formula  case  method  remark  result
initially bare cubic TaN(100), then modified (added F: 1.3 per nm²)  recoil ejection of F from the surface, outward normal impulse on an outermost fluorine atom bound to 1 surface tantalum atom, 0.77 nm² simulation cell at 0 K  PBEsol on r²SCAN geometries  not checked against measurements  rigid dissociation energy for loss of neutral F (no atoms relaxed) 6.36 eV
Ni-site W at the [1-10] symmetric tilt Σ3 (112) grain boundary in CsCl-type NiAl  solute concentration at the boundary of 1 atom/0.80 nm²  r²SCAN  not checked against measurements  free-surface segregation energy ΔE_seg^FS in NiAl, relative to the solute on a substitutional bulk site, for the most stable site on either fracture surface (negative = segregation favored) -0.38 eV
zinc(II) selenide  tin at the selenium position (Sn_Se), neutral defect with 2 unpaired electrons, concentration 1 × 10²⁰ cm⁻³  r²SCAN + T-matrix and Boltzmann transport  this method missed its lab check; leaves out scattering by the defect's spin or reorientation; rough, as its electronic state depends on the k-points; rough, as a distortion around the defect is nearly unstable  LTC at 300 K with the defect modelled solely by its mass difference ΔM 17.4 W/m-K; lattice thermal conductivity κ_L at 300 K including only the force-constant perturbation of the defect 8.39 W/m-K
aqueous cleavage of the Si-O bond of Si(CH3)2(OH)-OH (a cluster model of a low-k organosilicate) by OH⁻  with 3 extra explicit water molecules and 1 M etchant, via an associative route  ωB97M-V/SMD//B3LYP-D4  this method missed its lab check; the change with temperature is unreliable  overall free-energy barrier ΔG‡ (80 °C, largest climb from the reactants or any earlier minimum) 72.8 kJ/mol; log10 of the reaction rate per bond in 1/s from the Eyring equation at 80 °C with 1 M etchant 2.1